First-principles data

crystal  space group  theory  magnetic moment per atom [μB per atom]
La4O5Cl2  R-3m  r²SCAN+D4  0.00
RaB2S4  P4/n  r²SCAN+rVV10  0.00
GaScS3  Pmn21  r2SCAN  0.00
Ga4Ti3  P4/mbm  r2SCAN  0.00
beta-palladium monohydride  -  r2SCAN  0.00
Al7Be2Ca3  R-3m  PBEsol  0.00
RbSrBiO3  P-3m1  r2SCAN  0.00
Ga2Rh3Y  P6/mmm  r²SCAN+rVV10  0.00